* Ni$_2$AuGa$_2$ in P4/mbm: r2SCAN principal EFG component V$_{zz}$ at the Au site 4.68 ×10²¹ V/m², Au-site field-gradient asymmetry parameter 0.00